Relaxed structures from a DFT study of interstitial Na in MgZn7Se8 (F-43m)

They can include metastable forms and reference structures, such as a clean host or a free molecule. Learned potentials proposed many of the starting structures, and made any amorphous part.

A periodic cell (Mg4NaSe32Zn28, charge +1), relaxed in r2SCAN:
65
Lattice="0 11.4043 0 -11.4043 0 0 0 0 11.4043" pbc="T T T"
Zn -2.857 8.574 0.001
Se -4.2 1.38 1.349
Se -7.155 4.266 1.445
Se -1.428 4.298 1.422
Se -10.044 7.22 1.35
Se -7.128 9.998 1.422
Se -1.454 9.968 1.441
Se -9.945 1.479 1.453
Se -4.245 7.183 1.452
Zn -5.58 2.737 2.72
Zn -8.687 5.835 2.716
Zn -8.569 0.011 2.833
Zn -0.013 2.855 2.832
Zn -2.85 5.734 2.835
Zn -5.694 8.575 2.837
Zn -0.03 8.599 2.865
Zn -2.825 11.392 2.863
Se -7.161 1.47 4.237
Se -9.951 4.257 4.235
Se -1.458 7.176 4.238
Se -4.247 9.965 4.237
Se -1.429 1.451 4.269
Na -7.116 4.305 4.283
Se -4.268 4.296 4.267
Se -7.131 7.158 4.271
Se -9.976 9.999 4.27
Mg -5.691 0.015 5.704
Zn -2.848 2.86 5.712
Mg -0.002 5.73 5.7
Zn -8.57 8.579 5.716
Zn -2.824 8.599 5.676
Zn -0.032 11.396 5.679
Zn -8.685 2.732 5.819
Zn -5.584 5.86 5.844
Se -7.131 4.296 7.132
Se -1.455 4.269 7.148
Se -1.43 9.999 7.128
Se -10.053 1.373 7.197
Se -4.246 1.478 7.155
Se -9.952 7.183 7.158
Se -4.199 7.223 7.192
Se -7.158 9.968 7.15
Zn -2.86 0.022 8.548
Zn -0.006 8.572 8.549
Zn -5.693 2.857 8.555
Zn -0.033 2.891 8.577
Zn -8.573 5.737 8.555
Zn -2.824 5.702 8.578
Zn -5.721 8.6 8.577
Zn -8.537 11.392 8.578
Se -1.461 1.47 9.938
Se -4.247 4.263 9.94
Se -7.162 7.178 9.938
Se -9.955 9.963 9.941
Se -7.13 1.45 9.972
Se -9.977 4.297 9.973
Se -1.428 7.156 9.974
Se -4.271 10.002 9.975
Mg -11.402 0.025 11.398
Zn -8.566 2.86 11.395
Zn -2.826 2.889 11.37
Mg -5.691 5.734 11.391
Zn -0.03 5.706 11.374
Zn -8.536 8.598 11.372
Zn -5.721 11.4 11.375

A periodic cell (Mg4NaSe32Zn28, charge +1), relaxed in r2SCAN:
65
Lattice="0 11.4043 0 -11.4043 0 0 0 0 11.4043" pbc="T T T"
Zn -5.728 0.001 0
Zn -8.579 2.865 0.001
Mg -5.723 5.732 0.032
Zn -8.525 8.521 0.017
Zn -2.867 8.575 0
Se -4.301 1.443 1.441
Na -1.46 1.457 1.446
Se -1.438 4.302 1.438
Se -9.991 7.147 1.43
Se -7.147 9.993 1.431
Se -1.452 9.996 1.447
Se -9.99 1.458 1.456
Se -7.179 4.247 1.457
Se -4.241 7.183 1.465
Zn -8.537 5.741 2.833
Zn -5.746 8.532 2.838
Zn -5.733 2.878 2.878
Zn -2.879 5.724 2.877
Zn -0.006 8.575 2.861
Zn -8.581 11.402 2.863
Zn -11.282 2.98 2.994
Zn -2.987 11.272 2.988
Se -7.189 1.468 4.239
Se -1.469 7.185 4.239
Se -1.438 1.442 4.296
Se -9.876 4.325 4.318
Se -4.288 4.289 4.285
Se -7.139 7.137 4.286
Se -4.331 9.871 4.328
Se -9.992 9.99 4.289
Mg -5.725 0.048 5.719
Zn -0.003 -0.001 5.726
Zn -8.54 2.841 5.744
Zn -2.878 2.876 5.725
Zn -5.717 5.712 5.713
Mg -0.036 5.729 5.716
Zn -2.842 8.534 5.746
Zn -8.566 8.563 5.712
Se -9.992 1.436 7.143
Se -7.138 4.291 7.136
Se -4.291 7.138 7.136
Se -9.948 7.152 7.148
Se -7.147 9.952 7.142
Se -1.436 9.994 7.145
Se -4.242 1.468 7.181
Se -1.462 4.248 7.173
Zn -8.52 0.019 8.516
Zn -5.744 2.84 8.536
Zn -2.838 5.74 8.532
Zn -0.019 8.52 8.52
Zn -2.868 0.002 8.578
Zn -0.008 2.865 8.575
Zn -8.567 5.712 8.562
Zn -5.717 8.565 8.562
Se -9.844 9.85 9.84
Se -4.324 4.329 9.872
Se -7.154 7.153 9.943
Se -7.146 1.437 9.988
Se -1.466 1.466 9.986
Se -9.99 4.293 9.985
Se -1.435 7.147 9.987
Se -4.294 9.99 9.987
Mg -11.252 11.263 11.237
Zn -3.004 2.994 11.298
Zn -0.003 5.724 11.402

A periodic cell (Mg4NaSe32Zn28, charge +1), relaxed in r2SCAN:
65
Lattice="0 11.4043 0 -11.4043 0 0 0 0 11.4043" pbc="T T T"
Zn -8.617 8.592 0.01
Mg 0 11.393 0.02
Se -4.292 1.413 1.428
Se -7.135 4.256 1.443
Na -4.279 4.269 1.438
Se -1.429 4.271 1.426
Se -9.991 7.122 1.423
Se -4.27 7.123 1.445
Se -1.487 9.94 1.446
Se -7.146 9.969 1.424
Se -9.955 1.47 1.456
Zn -8.559 5.701 2.848
Zn -11.399 8.581 2.82
Zn -8.604 11.371 2.827
Zn -0.011 2.83 2.87
Zn -5.733 8.532 2.85
Zn -2.862 11.389 2.861
Zn -5.858 2.715 2.994
Zn -2.737 5.824 2.986
Se -9.953 4.24 4.229
Se -4.265 9.927 4.226
Se -7.269 1.379 4.324
Se -1.45 1.424 4.276
Se -4.296 4.277 4.287
Se -7.151 7.127 4.276
Se -1.405 7.242 4.313
Se -10.004 9.981 4.274
Zn -2.862 2.838 5.714
Zn -8.606 2.872 5.742
Mg -11.401 5.678 5.709
Zn -5.741 5.714 5.717
Zn -8.579 8.555 5.697
Zn -2.897 8.577 5.734
Mg -5.689 11.385 5.71
Zn -0.029 11.402 5.701
Se -10.005 1.422 7.126
Se -7.144 4.277 7.14
Se -4.3 7.124 7.135
Se -9.982 7.172 7.141
Se -7.188 9.967 7.136
Se -1.447 9.979 7.126
Se -4.267 1.468 7.169
Se -1.485 4.251 7.162
Zn -11.398 2.878 8.526
Zn -8.615 5.695 8.514
Zn -5.716 8.597 8.512
Zn -2.898 11.373 8.527
Zn -5.731 2.838 8.569
Zn -2.869 5.704 8.564
Zn -0.025 8.55 8.551
Zn -8.577 11.401 8.552
Se -7.285 7.271 9.84
Se -1.406 1.388 9.862
Se -9.983 9.961 9.933
Se -7.151 1.421 9.978
Se -4.262 4.24 9.979
Se -9.99 4.279 9.982
Se -1.444 7.128 9.974
Se -4.3 9.974 9.98
Mg -5.876 5.863 11.227
Zn -2.744 2.715 11.277
Zn -8.561 2.85 11.401
Zn -0.016 5.711 11.393
Zn -2.872 8.539 11.396
Zn -5.736 11.394 11.399

A periodic cell (Mg8NaSe64Zn56, charge +1), relaxed in r2SCAN:
129
Lattice="-11.4043 0 11.4043 0 11.4043 11.4043 -11.4043 11.4043 0" pbc="T T T"
Mg -5.704 5.697 0.007
Zn -0.012 2.835 2.836
Zn -8.567 11.393 2.837
Zn -5.705 2.853 2.854
Zn -8.551 5.7 2.853
Zn -2.858 5.701 2.855
Zn -5.703 8.546 2.854
Se -4.277 4.274 4.276
Se -7.127 7.125 4.277
Se -9.973 9.972 4.272
Se -12.833 12.832 4.272
Mg -5.704 0.003 5.7
Zn -8.551 2.853 5.7
Zn -2.858 2.854 5.701
Mg -11.397 5.697 5.7
Zn -5.703 5.701 5.702
Mg -0.008 5.709 5.713
Zn -8.55 8.547 5.702
Zn -14.224 8.584 5.673
Zn -2.85 8.55 5.71
Zn -11.432 11.376 5.673
Mg -5.689 11.39 5.714
Zn -8.685 14.121 5.827
Se -7.128 4.274 7.128
Se -4.276 7.124 7.127
Se -12.829 9.978 7.135
Se -9.942 7.155 7.157
Se -7.157 9.939 7.159
Se -10.048 12.757 7.2
Se -15.651 12.865 7.157
Se -12.866 15.649 7.157
Zn -5.703 2.854 8.546
Zn -8.55 5.702 8.547
Zn -11.394 8.546 8.545
Zn -14.263 11.415 8.546
Zn -14.225 5.672 8.584
Zn -2.851 5.709 8.552
Zn -17.136 8.585 8.586
Zn -5.694 8.551 8.553
Zn -0.004 8.558 8.559
Zn -8.522 11.376 8.582
Zn -2.846 11.401 8.559
Zn -5.686 14.24 8.565
Zn -11.432 14.285 8.582
Zn -8.569 17.123 8.566
Se -7.156 7.154 9.944
Se -9.949 9.944 9.944
Se -12.861 12.856 9.947
Se -15.65 15.649 9.942
Se -9.973 4.27 9.976
Se -12.829 7.133 9.98
Se -15.674 9.979 9.981
Se -4.275 9.976 9.979
Se -18.536 12.833 9.975
Se -7.123 12.832 9.983
Se -9.973 15.683 9.983
Se -12.83 18.531 9.979
Zn -8.567 2.837 11.394
Zn -11.432 5.673 11.376
Mg -5.69 5.709 11.396
Zn -14.263 8.546 11.415
Zn -8.523 8.582 11.376
Zn -2.846 8.558 11.401
Zn -17.136 11.377 11.378
Mg -11.397 11.408 11.41
Zn -5.693 11.404 11.406
Mg -0.004 11.396 11.4
Zn -2.852 14.245 11.406
Zn -14.226 14.285 11.376
Zn -8.551 14.259 11.414
Zn -11.404 17.115 11.407
Zn -8.563 19.955 11.406
Se -12.834 4.269 12.835
Se -10.049 7.198 12.758
Se -18.537 9.972 12.836
Se -7.125 9.979 12.836
Se -15.608 12.757 12.761
Se -4.278 12.83 12.833
Se -12.827 15.682 12.837
Se -9.976 18.528 12.834
Se -15.651 7.155 12.866
Se -12.863 9.944 12.859
Se -21.351 12.859 12.861
Se -9.942 12.865 12.866
Se -18.564 15.644 12.867
Se -7.161 15.646 12.866
Se -15.647 18.565 12.86
Se -12.863 21.348 12.865
Zn -8.687 5.825 14.121
Zn -16.974 14.126 14.127
Zn -5.687 8.564 14.24
Zn -2.853 11.404 14.246
Zn -14.245 17.122 14.242
Zn -11.405 19.956 14.247
Zn -11.433 8.582 14.285
Zn -14.226 11.376 14.286
Zn -8.551 11.414 14.259
Zn -11.396 14.258 14.258
Se -18.561 12.863 15.649
Se -7.16 12.863 15.649
Se -21.346 15.644 15.647
Se -9.942 15.646 15.648
Se -12.858 18.56 15.646
Se -15.651 21.351 15.644
Se -12.864 7.154 15.652
Se -15.649 9.939 15.651
Se -9.974 9.98 15.685
Se -12.826 12.833 15.686
Na -18.517 15.694 15.695
Se -15.678 15.682 15.686
Se -18.533 18.532 15.682
Zn -8.57 8.565 17.123
Zn -11.404 11.405 17.117
Zn -14.245 14.242 17.123
Zn -16.976 17.251 17.252
Se -12.83 9.975 18.534
Se -9.976 12.831 18.531
Se -18.532 15.678 18.536
Se -15.646 12.858 18.567
Se -12.859 15.642 18.563
Se -21.353 18.564 18.566
Se -15.601 18.609 18.613
Se -18.569 21.352 18.563
Zn -8.562 11.405 19.956
Zn -11.404 14.246 19.957
Se -21.348 21.348 21.349
Se -12.862 12.861 21.351
Se -15.65 15.642 21.354
Se -18.567 18.559 21.355

A periodic cell (Mg4NaSe32Zn28, charge +1), relaxed in r2SCAN:
65
Lattice="0 11.4043 0 -11.4043 0 0 0 0 11.4043" pbc="T T T"
Se -9.928 1.446 1.442
Se -4.344 1.363 1.356
Se -7.173 4.266 1.434
Se -1.359 4.341 1.357
Se -9.963 7.142 1.426
Se -4.257 7.18 1.441
Se -1.436 9.933 1.434
Se -7.142 9.964 1.427
Zn -8.555 5.708 2.848
Zn -2.85 5.8 2.844
Zn -11.398 8.552 2.849
Zn -2.859 11.292 2.841
Zn -8.556 11.394 2.849
Zn -11.307 2.839 2.862
Na -2.852 2.84 2.853
Zn -5.813 2.858 2.855
Zn -5.714 8.549 2.85
Se -7.18 1.442 4.257
Se -1.36 1.358 4.338
Se -9.928 4.258 4.256
Se -4.339 4.343 4.337
Se -7.141 7.141 4.27
Se -1.445 7.179 4.253
Se -4.262 9.926 4.257
Se -9.964 9.965 4.269
Zn -8.557 2.849 5.711
Mg -11.391 5.716 5.703
Zn -8.553 8.552 5.71
Zn -2.853 8.551 5.708
Mg -5.708 11.399 5.705
Zn -2.851 2.851 5.81
Zn -5.779 5.775 5.777
Zn -11.327 11.325 5.779
Se -9.964 1.43 7.139
Se -7.142 4.272 7.139
Se -4.271 7.141 7.137
Se -1.431 9.964 7.138
Se -4.261 1.442 7.177
Se -1.436 4.265 7.17
Se -9.942 7.164 7.162
Se -7.16 9.946 7.157
Zn -5.713 8.552 8.55
Zn -5.715 2.849 8.554
Zn -11.398 2.852 8.552
Zn -8.555 5.71 8.553
Zn -2.851 5.708 8.551
Zn -11.396 8.551 8.552
Zn -8.553 11.393 8.551
Zn -2.852 11.395 8.553
Se -1.444 1.446 9.925
Se -4.259 4.258 9.923
Se -7.164 7.165 9.939
Se -9.942 9.942 9.939
Se -7.142 1.43 9.963
Se -9.964 4.274 9.962
Se -1.428 7.142 9.96
Se -4.272 9.965 9.96
Zn -2.858 2.847 11.301
Zn -11.333 5.773 11.331
Zn -5.78 11.325 11.326
Zn -8.554 2.851 11.397
Mg -5.705 5.716 11.388
Zn -8.555 8.552 11.393
Zn -2.85 8.552 11.394
Mg -11.391 11.402 11.388

A periodic cell (Mg4NaSe32Zn28, charge +1), relaxed in HSE06:
65
Lattice="0 11.4043 0 -11.4043 0 0 0 0 11.4043" pbc="T T T"
Zn -2.855 8.574 0
Se -4.206 1.375 1.346
Se -10.048 7.22 1.348
Se -1.425 4.299 1.424
Se -7.128 10 1.426
Se -1.452 9.972 1.442
Se -9.947 1.479 1.452
Se -7.155 4.267 1.455
Se -4.247 7.179 1.451
Zn -5.573 2.737 2.717
Zn -8.691 5.842 2.712
Zn -8.568 0.011 2.837
Zn -0.012 2.858 2.837
Zn -2.854 5.728 2.838
Zn -5.698 8.571 2.839
Zn -0.028 8.6 2.864
Zn -2.825 11.396 2.863
Se -7.159 1.481 4.237
Se -9.943 4.264 4.239
Se -1.456 7.172 4.236
Se -4.251 9.967 4.237
Se -1.427 1.45 4.272
Na -7.119 4.305 4.28
Se -4.284 4.3 4.274
Se -7.131 7.143 4.272
Se -9.975 9.999 4.272
Mg -5.693 0.019 5.701
Zn -2.851 2.862 5.707
Mg -0.001 5.73 5.7
Zn -8.566 8.576 5.71
Zn -2.824 8.599 5.677
Zn -0.031 11.394 5.681
Zn -8.69 2.73 5.823
Zn -5.578 5.861 5.845
Se -7.132 4.297 7.118
Se -1.454 4.267 7.143
Se -7.157 9.972 7.144
Se -1.429 9.999 7.129
Se -10.053 1.371 7.197
Se -4.248 1.478 7.151
Se -9.95 7.178 7.151
Se -4.199 7.228 7.2
Zn -2.858 0.021 8.548
Zn -0.004 8.57 8.548
Zn -5.697 2.86 8.552
Zn -0.03 2.89 8.575
Zn -8.569 5.732 8.553
Zn -2.822 5.702 8.576
Zn -5.724 8.603 8.577
Zn -8.536 11.394 8.577
Se -1.458 1.472 9.942
Se -4.252 4.266 9.94
Se -7.159 7.173 9.942
Se -9.956 9.966 9.942
Se -7.129 1.452 9.973
Se -9.975 4.297 9.974
Se -1.429 7.157 9.974
Se -4.27 9.998 9.972
Mg -11.4 0.025 11.397
Zn -8.564 2.862 11.396
Zn -2.827 2.89 11.374
Mg -5.694 5.731 11.395
Zn -0.03 5.706 11.372
Zn -8.535 8.599 11.374
Zn -5.722 11.395 11.372

A periodic cell (Mg4NaSe32Zn28, net moment 1 μB), relaxed in HSE06:
65
Lattice="0 11.4043 0 -11.4043 0 0 0 0 11.4043" pbc="T T T"
Se -4.201 1.368 1.345
Se -10.056 7.223 1.346
Se -7.16 4.262 1.447
Se -1.429 4.297 1.421
Se -7.13 9.998 1.422
Se -1.456 9.968 1.442
Se -9.947 1.48 1.451
Se -4.246 7.182 1.45
Zn -5.57 2.744 2.713
Zn -8.682 5.848 2.709
Zn -8.571 0.008 2.836
Zn -0.016 2.856 2.836
Zn -2.854 5.729 2.838
Zn -5.7 8.572 2.84
Zn -0.027 8.601 2.86
Zn -2.822 11.397 2.859
Se -7.162 1.471 4.235
Se -9.951 4.259 4.235
Se -1.459 7.177 4.238
Se -4.246 9.965 4.237
Se -1.43 1.449 4.271
Na -7.116 4.306 4.28
Se -4.267 4.296 4.274
Se -7.132 7.157 4.274
Se -9.978 9.997 4.27
Mg -5.696 0.014 5.703
Zn -2.845 2.865 5.707
Mg -0.003 5.727 5.702
Zn -8.565 8.581 5.708
Zn -2.826 8.597 5.683
Zn -0.029 11.398 5.676
Zn -8.686 2.732 5.826
Zn -5.568 5.862 5.836
Se -7.13 4.298 7.132
Se -1.427 10.002 7.129
Se -10.056 1.368 7.2
Se -4.245 1.477 7.154
Se -1.456 4.267 7.151
Se -9.952 7.183 7.156
Se -4.195 7.229 7.206
Se -7.158 9.968 7.151
Zn -2.86 0.018 8.55
Zn -5.698 2.856 8.555
Zn -0.027 2.892 8.572
Zn -8.573 5.731 8.557
Zn -2.819 5.706 8.577
Zn -5.719 8.604 8.576
Zn -0.008 8.57 8.551
Zn -8.533 11.398 8.573
Se -1.459 1.471 9.939
Se -4.248 4.264 9.939
Se -7.161 7.177 9.94
Se -9.954 9.965 9.939
Se -7.131 1.449 9.973
Se -9.979 4.297 9.974
Se -1.429 7.158 9.976
Se -4.271 9.999 9.975
Mg -11.403 0.021 11.399
Zn -8.562 2.865 11.39
Zn -2.83 2.885 11.375
Mg -5.697 5.727 11.397
Zn -0.03 5.708 11.371
Zn -8.54 8.595 11.376
Zn -2.853 8.576 11.401
Zn -5.721 11.398 11.371

A periodic cell (Mg4NaSe32Zn28, charge +1), relaxed in DD-RSH-CAM with forces of up to 0.11 eV/Å left:
65
Lattice="0 11.4043 0 -11.4043 0 0 0 0 11.4043" pbc="T T T"
Zn -2.856 8.573 0.002
Se -4.198 1.367 1.339
Se -10.056 7.228 1.34
Se -9.951 1.475 1.449
Se -1.426 4.298 1.43
Se -4.256 7.171 1.448
Se -7.129 9.999 1.432
Se -1.446 9.979 1.435
Se -7.148 4.274 1.466
Zn -5.568 2.733 2.712
Zn -8.695 5.848 2.707
Zn -8.564 0.018 2.841
Zn -0.005 2.862 2.841
Zn -2.86 5.725 2.842
Zn -5.701 8.566 2.843
Zn -0.03 8.601 2.866
Zn -2.823 11.394 2.865
Se -7.153 1.492 4.244
Se -9.932 4.269 4.245
Se -1.451 7.161 4.242
Se -4.262 9.972 4.243
Se -1.427 1.455 4.272
Na -7.12 4.303 4.279
Se -4.302 4.301 4.275
Se -7.131 7.124 4.272
Se -9.97 9.998 4.272
Mg -5.696 0.025 5.696
Zn -2.857 2.867 5.704
Mg -11.398 5.728 5.695
Zn -8.561 8.57 5.706
Zn -2.822 8.6 5.674
Zn -0.032 11.393 5.679
Zn -8.695 2.726 5.829
Zn -5.574 5.865 5.848
Se -4.256 1.474 7.144
Se -7.133 4.296 7.1
Se -1.447 4.274 7.132
Se -9.955 7.17 7.144
Se -7.151 9.978 7.133
Se -1.43 9.998 7.131
Se -10.061 1.363 7.206
Se -4.192 7.234 7.207
Zn -2.858 0.023 8.547
Zn -5.7 2.864 8.546
Zn -8.565 5.728 8.547
Zn -0.003 8.569 8.546
Zn -0.032 2.893 8.577
Zn -2.821 5.699 8.577
Zn -5.727 8.604 8.578
Zn -8.533 11.392 8.578
Se -1.452 1.465 9.948
Se -4.263 4.272 9.946
Se -7.153 7.162 9.947
Se -9.962 9.972 9.948
Se -7.13 1.457 9.973
Se -9.97 4.296 9.974
Se -1.429 7.157 9.974
Se -4.269 9.998 9.972
Mg -11.399 0.027 11.397
Zn -8.56 2.867 11.403
Zn -2.825 2.893 11.372
Mg -5.697 5.728 11.399
Zn -0.031 5.704 11.371
Zn -8.532 8.6 11.371
Zn -5.725 11.394 11.371

A periodic cell (Mg4NaSe32Zn28, net moment 1 μB), relaxed in DD-RSH-CAM with forces of up to 0.10 eV/Å left:
65
Lattice="0 11.4043 0 -11.4043 0 0 0 0 11.4043" pbc="T T T"
Se -4.189 1.352 1.332
Se -10.072 7.236 1.333
Se -9.952 1.474 1.448
Se -1.429 4.296 1.43
Se -4.257 7.17 1.448
Se -7.131 9.997 1.431
Se -1.448 9.976 1.434
Se -7.152 4.272 1.467
Zn -5.557 2.735 2.699
Zn -8.691 5.864 2.697
Zn -8.562 0.018 2.843
Zn -0.005 2.864 2.843
Zn -2.862 5.721 2.845
Zn -5.707 8.563 2.846
Zn -0.03 8.605 2.865
Zn -2.82 11.394 2.865
Se -7.154 1.494 4.244
Se -9.93 4.269 4.244
Se -1.452 7.162 4.245
Se -4.262 9.972 4.245
Se -1.428 1.455 4.272
Na -7.12 4.304 4.278
Se -4.3 4.297 4.275
Se -7.131 7.125 4.274
Se -9.971 9.999 4.272
Mg -5.7 0.025 5.695
Zn -2.855 2.87 5.7
Mg -11.398 5.723 5.695
Zn -8.557 8.571 5.701
Zn -2.824 8.6 5.68
Zn -0.032 11.394 5.676
Zn -8.697 2.725 5.839
Zn -5.558 5.872 5.845
Se -4.256 1.473 7.144
Se -7.131 4.296 7.101
Se -1.448 4.274 7.135
Se -9.955 7.171 7.144
Se -7.151 9.977 7.135
Se -1.428 9.999 7.131
Se -10.068 1.357 7.209
Se -4.184 7.241 7.219
Zn -2.86 0.019 8.548
Zn -5.704 2.865 8.545
Zn -8.563 5.723 8.546
Zn -0.005 8.568 8.548
Zn -0.028 2.896 8.574
Zn -2.818 5.702 8.578
Zn -5.724 8.607 8.578
Zn -8.53 11.396 8.574
Se -1.452 1.464 9.947
Se -4.262 4.271 9.948
Se -7.155 7.162 9.948
Se -9.961 9.973 9.947
Se -7.13 1.455 9.973
Se -9.971 4.297 9.974
Se -1.429 7.157 9.976
Se -4.27 9.999 9.975
Mg -11.401 0.024 11.398
Zn -8.556 2.871 11.4
Zn -2.828 2.889 11.375
Mg -5.702 5.723 11.403
Zn -0.033 5.702 11.37
Zn -8.536 8.597 11.375
Zn -2.855 8.573 11.403
Zn -5.727 11.394 11.371
